Simulation summary

Compound & Space group & Functional & Result \\
\hline
CaY2Au2AgIn3 & Ima2 & PET-MAD-S 1.6 (machine-learned potential) & E$_{form}$ -0.74 eV/atom \\
La$_3$Si$_2$C$_2$ & No. 139 & SevenNet-l3i5 (machine-learned potential) & bulk modulus 70 GPa \\